Relaxed structures from a DFT study of Mo3Al (Pm-3n); Cr3Si-type structure, in shear on (001) along [110]

They can include metastable forms, forms that only their symmetry keeps from distorting, and reference structures, such as a clean host or a free molecule. Many lattices were held, and may come from another functional.

The crystal (Mo3Al), relaxed in r2SCAN with its shear strain held at 1.4% and its other strains free:
{"group": "C2/c", "cell": {"a": 6.994, "b": 6.994, "c": 4.946, "beta": 90.8}, "sites": [["Al", "4d", 0.25, 0.25, 0.5], ["Mo", "4e", 0, 0.4997, 0.75], ["Mo", "8f", 0.125, 0.125, 0.9997]]}

The crystal (Mo3Al), relaxed in r2SCAN with its shear strain held at 3.5% and its other strains free:
{"group": "C2/c", "cell": {"a": 6.993, "b": 6.996, "c": 4.951, "beta": 92.0}, "sites": [["Al", "4d", 0.25, 0.25, 0.5], ["Mo", "4e", 0, 0.4991, 0.75], ["Mo", "8f", 0.125, 0.125, 0.9991]]}

The crystal (Mo3Al), relaxed in r2SCAN with its shear strain held at 7% and its other strains free:
{"group": "C2/c", "cell": {"a": 6.988, "b": 7.003, "c": 4.966, "beta": 94.0}, "sites": [["Al", "4d", 0.25, 0.25, 0.5], ["Mo", "4e", 0, 0.4982, 0.75], ["Mo", "8f", 0.1251, 0.1251, 0.9982]]}

The crystal (Mo3Al), relaxed in r2SCAN with its shear strain held at 10.5% and its other strains free:
{"group": "C2/c", "cell": {"a": 6.982, "b": 7.013, "c": 4.99, "beta": 95.97}, "sites": [["Al", "4c", 0.25, 0.25, 0], ["Mo", "4e", 0, 0.4974, 0.25], ["Mo", "8f", 0.1253, 0.1251, 0.4976]]}

The crystal (Mo3Al), relaxed in r2SCAN with its shear strain held at 14% and its other strains free:
{"group": "C2/c", "cell": {"a": 6.973, "b": 7.026, "c": 5.025, "beta": 97.92}, "sites": [["Al", "4d", 0.25, 0.25, 0.5], ["Mo", "4e", 0, 0.4966, 0.75], ["Mo", "8f", 0.1256, 0.1252, 0.9971]]}

The crystal (Mo3Al), relaxed in r2SCAN with its shear strain held at 17.5% and its other strains free:
{"group": "C2/c", "cell": {"a": 6.964, "b": 7.042, "c": 5.068, "beta": 99.83}, "sites": [["Al", "4d", 0.25, 0.25, 0.5], ["Mo", "4e", 0, 0.4958, 0.75], ["Mo", "8f", 0.126, 0.1252, 0.9966]]}

The crystal (Mo3Al), relaxed in r2SCAN with its shear strain held at 21% and its other strains free:
{"group": "C2/c", "cell": {"a": 6.953, "b": 7.063, "c": 5.12, "beta": 101.7}, "sites": [["Al", "4c", 0.25, 0.25, 0], ["Mo", "4e", 0, 0.4951, 0.25], ["Mo", "8f", 0.1262, 0.1254, 0.4965]]}

The crystal (Mo3Al), relaxed in r2SCAN with its shear strain held at 24.5% and its other strains free:
{"group": "C2/c", "cell": {"a": 6.941, "b": 7.09, "c": 5.179, "beta": 103.53}, "sites": [["Al", "4d", 0.25, 0.25, 0.5], ["Mo", "4e", 0, 0.4944, 0.75], ["Mo", "8f", 0.1264, 0.1256, 0.9966]]}

The crystal (Mo3Al), relaxed in r2SCAN with its shear strain held at 28% and its other strains free:
{"group": "C2/c", "cell": {"a": 6.929, "b": 7.121, "c": 5.243, "beta": 105.31}, "sites": [["Al", "4d", 0.25, 0.25, 0.5], ["Mo", "4e", 0, 0.4939, 0.75], ["Mo", "8f", 0.1266, 0.1256, 0.9969]]}

The crystal (Mo3Al), relaxed in r2SCAN with its shear strain held at 35% and its other strains free:
{"group": "C2/c", "cell": {"a": 6.917, "b": 7.186, "c": 5.385, "beta": 108.75}, "sites": [["Al", "4d", 0.25, 0.25, 0.5], ["Mo", "4e", 0, 0.4926, 0.75], ["Mo", "8f", 0.1259, 0.1254, 0.9963]]}

The crystal (Mo3Al), relaxed in r2SCAN with its shear strain held at 38.5% and its other strains free:
{"group": "C2/c", "cell": {"a": 6.909, "b": 7.198, "c": 5.49, "beta": 110.29}, "sites": [["Al", "4d", 0.25, 0.25, 0.5], ["Mo", "4e", 0, 0.4918, 0.75], ["Mo", "8f", 0.124, 0.1233, 0.9902]]}

The crystal (Mo3Al), relaxed in r2SCAN with its shear strain held at 31.5% and its other strains free:
{"group": "C2/c", "cell": {"a": 6.922, "b": 7.153, "c": 5.312, "beta": 107.05}, "sites": [["Al", "4c", 0.25, 0.25, 0], ["Mo", "4e", 0, 0.4933, 0.25], ["Mo", "8f", 0.1263, 0.1255, 0.4967]]}

The crystal (Mo3Al), relaxed in PBEsol with its shear strain held at 1.4% and its other strains free:
{"group": "C2/c", "cell": {"a": 6.96, "b": 6.96, "c": 4.922, "beta": 90.8}, "sites": [["Al", "4c", 0.25, 0.25, 0], ["Mo", "4e", 0, 0.4997, 0.25], ["Mo", "8f", 0.125, 0.125, 0.4997]]}

The crystal (Mo3Al), relaxed in PBEsol with its shear strain held at 3.5% and its other strains free:
{"group": "C2/c", "cell": {"a": 6.959, "b": 6.962, "c": 4.926, "beta": 92.0}, "sites": [["Al", "4c", 0.25, 0.25, 0], ["Mo", "4e", 0, 0.4991, 0.25], ["Mo", "8f", 0.125, 0.125, 0.4991]]}

The crystal (Mo3Al), relaxed in PBEsol with its shear strain held at 7% and its other strains free:
{"group": "C2/c", "cell": {"a": 6.955, "b": 6.968, "c": 4.941, "beta": 94.0}, "sites": [["Al", "4d", 0.25, 0.25, 0.5], ["Mo", "4e", 0, 0.4982, 0.75], ["Mo", "8f", 0.1251, 0.125, 0.9982]]}

The crystal (Mo3Al), relaxed in PBEsol with its shear strain held at 10.5% and its other strains free:
{"group": "C2/c", "cell": {"a": 6.95, "b": 6.977, "c": 4.965, "beta": 95.97}, "sites": [["Al", "4c", 0.25, 0.25, 0], ["Mo", "4e", 0, 0.4974, 0.25], ["Mo", "8f", 0.1253, 0.1251, 0.4975]]}

The crystal (Mo3Al), relaxed in PBEsol with its shear strain held at 14% and its other strains free:
{"group": "C2/c", "cell": {"a": 6.942, "b": 6.989, "c": 4.999, "beta": 97.92}, "sites": [["Al", "4d", 0.25, 0.25, 0.5], ["Mo", "4e", 0, 0.4965, 0.75], ["Mo", "8f", 0.1256, 0.1251, 0.9969]]}

The crystal (Mo3Al), relaxed in PBEsol with its shear strain held at 17.5% and its other strains free:
{"group": "C2/c", "cell": {"a": 6.934, "b": 7.004, "c": 5.043, "beta": 99.83}, "sites": [["Al", "4d", 0.25, 0.25, 0.5], ["Mo", "4e", 0, 0.4958, 0.75], ["Mo", "8f", 0.126, 0.1251, 0.9965]]}

The crystal (Mo3Al), relaxed in PBEsol with its shear strain held at 21% and its other strains free:
{"group": "C2/c", "cell": {"a": 6.924, "b": 7.023, "c": 5.094, "beta": 101.7}, "sites": [["Al", "4d", 0.25, 0.25, 0.5], ["Mo", "4e", 0, 0.4951, 0.75], ["Mo", "8f", 0.1263, 0.1252, 0.9963]]}

The crystal (Mo3Al), relaxed in PBEsol with its shear strain held at 24.5% and its other strains free:
{"group": "C2/c", "cell": {"a": 6.914, "b": 7.045, "c": 5.153, "beta": 103.53}, "sites": [["Al", "4d", 0.25, 0.25, 0.5], ["Mo", "4e", 0, 0.4944, 0.75], ["Mo", "8f", 0.1265, 0.1253, 0.9964]]}

The crystal (Mo3Al), relaxed in PBEsol with its shear strain held at 28% and its other strains free:
{"group": "C2/c", "cell": {"a": 6.905, "b": 7.072, "c": 5.218, "beta": 105.31}, "sites": [["Al", "4c", 0.25, 0.25, 0], ["Mo", "4e", 0, 0.4938, 0.25], ["Mo", "8f", 0.1266, 0.1253, 0.4966]]}

The crystal (Mo3Al), relaxed in PBEsol with its shear strain held at 35% and its other strains free:
{"group": "C2/c", "cell": {"a": 6.905, "b": 7.109, "c": 5.371, "beta": 108.7}, "sites": [["Al", "4d", 0.25, 0.25, 0.5], ["Mo", "4e", 0, 0.4919, 0.75], ["Mo", "8f", 0.1258, 0.1247, 0.9939]]}

The crystal (Mo3Al), relaxed in PBEsol with its shear strain held at 31.5% and its other strains free:
{"group": "C2/c", "cell": {"a": 6.902, "b": 7.093, "c": 5.29, "beta": 107.04}, "sites": [["Al", "4d", 0.25, 0.25, 0.5], ["Mo", "4e", 0, 0.493, 0.75], ["Mo", "8f", 0.1265, 0.1252, 0.9958]]}

The crystal (Mo3Al), relaxed in RPBE with its shear strain held at 1.4% and its other strains free:
{"group": "C2/c", "cell": {"a": 7.058, "b": 7.059, "c": 4.992, "beta": 90.8}, "sites": [["Al", "4d", 0.25, 0.25, 0.5], ["Mo", "4e", 0, 0.4996, 0.75], ["Mo", "8f", 0.125, 0.125, 0.9996]]}

The crystal (Mo3Al), relaxed in RPBE with its shear strain held at 3.5% and its other strains free:
{"group": "C2/c", "cell": {"a": 7.057, "b": 7.061, "c": 4.996, "beta": 92.0}, "sites": [["Al", "4d", 0.25, 0.25, 0.5], ["Mo", "4e", 0, 0.4991, 0.75], ["Mo", "8f", 0.125, 0.125, 0.9991]]}

The crystal (Mo3Al), relaxed in RPBE with its shear strain held at 7% and its other strains free:
{"group": "C2/c", "cell": {"a": 7.053, "b": 7.067, "c": 5.012, "beta": 94.0}, "sites": [["Al", "4d", 0.25, 0.25, 0.5], ["Mo", "4e", 0, 0.4981, 0.75], ["Mo", "8f", 0.1251, 0.125, 0.9981]]}

The crystal (Mo3Al), relaxed in RPBE with its shear strain held at 10.5% and its other strains free:
{"group": "C2/c", "cell": {"a": 7.047, "b": 7.076, "c": 5.037, "beta": 95.97}, "sites": [["Al", "4d", 0.25, 0.25, 0.5], ["Mo", "4e", 0, 0.4972, 0.75], ["Mo", "8f", 0.1254, 0.1251, 0.9974]]}

The crystal (Mo3Al), relaxed in RPBE with its shear strain held at 14% and its other strains free:
{"group": "C2/c", "cell": {"a": 7.04, "b": 7.089, "c": 5.072, "beta": 97.92}, "sites": [["Al", "4d", 0.25, 0.25, 0.5], ["Mo", "4e", 0, 0.4964, 0.75], ["Mo", "8f", 0.1257, 0.1251, 0.9968]]}

The crystal (Mo3Al), relaxed in RPBE with its shear strain held at 17.5% and its other strains free:
{"group": "C2/c", "cell": {"a": 7.032, "b": 7.105, "c": 5.116, "beta": 99.83}, "sites": [["Al", "4d", 0.25, 0.25, 0.5], ["Mo", "4e", 0, 0.4956, 0.75], ["Mo", "8f", 0.126, 0.1252, 0.9963]]}

The crystal (Mo3Al), relaxed in RPBE with its shear strain held at 21% and its other strains free:
{"group": "C2/c", "cell": {"a": 7.022, "b": 7.124, "c": 5.17, "beta": 101.7}, "sites": [["Al", "4d", 0.25, 0.25, 0.5], ["Mo", "4e", 0, 0.4948, 0.75], ["Mo", "8f", 0.1264, 0.1253, 0.996]]}

The crystal (Mo3Al), relaxed in RPBE with its shear strain held at 24.5% and its other strains free:
{"group": "C2/c", "cell": {"a": 7.012, "b": 7.148, "c": 5.23, "beta": 103.52}, "sites": [["Al", "4d", 0.25, 0.25, 0.5], ["Mo", "4e", 0, 0.4942, 0.75], ["Mo", "8f", 0.1266, 0.1255, 0.9961]]}

The crystal (Mo3Al), relaxed in RPBE with its shear strain held at 28% and its other strains free:
{"group": "C2/c", "cell": {"a": 7.003, "b": 7.175, "c": 5.297, "beta": 105.3}, "sites": [["Al", "4d", 0.25, 0.25, 0.5], ["Mo", "4e", 0, 0.4936, 0.75], ["Mo", "8f", 0.1267, 0.1255, 0.9962]]}

The crystal (Mo3Al), relaxed in RPBE with its shear strain held at 35% and its other strains free:
{"group": "C2/c", "cell": {"a": 7.003, "b": 7.216, "c": 5.452, "beta": 108.69}, "sites": [["Al", "4d", 0.25, 0.25, 0.5], ["Mo", "4e", 0, 0.4918, 0.75], ["Mo", "8f", 0.1258, 0.1247, 0.9937]]}

The crystal (Mo3Al), relaxed in RPBE with its shear strain held at 31.5% and its other strains free:
{"group": "C2/c", "cell": {"a": 7.0, "b": 7.199, "c": 5.369, "beta": 107.03}, "sites": [["Al", "4d", 0.25, 0.25, 0.5], ["Mo", "4e", 0, 0.4929, 0.75], ["Mo", "8f", 0.1266, 0.1253, 0.9955]]}
